DFT results

Q: What does PET-OMat-S (machine-learned potential) give for Sm₄SbSe₃ (#139) ((001) biaxial strain, ε∥ = -3%, ε⊥ = 0)?
A: The energy relative to the unstrained cell is 31.42 meV/atom and the mean in-plane stress, positive in tension is -6.738 GPa.

Task: estimate the PBEsol result for AuVF6 (R-3) (+3% uniaxial strain along [0001], other dimensions held).
Answer: energy relative to the unstrained cell 0.157 meV/atom and uniaxial stress, positive in tension 0.712 GPa

Q: What does PET-OMat-S (machine-learned potential) give for SnZrO₃ (#38) ((010) biaxial strain, ε∥ = +1%, ε⊥ = 0)?
A: The energy relative to the unstrained cell is 2.213 meV/atom and the mean in-plane stress, positive in tension is 2.302 GPa.

Q: What does PBEsol give for Rb4TeSSe4 (Cm) (+0.8% biaxial strain in the (100) plane)?
A: The energy relative to the unstrained cell is 0.332 meV/atom and the mean in-plane stress, positive in tension is 0.225 GPa.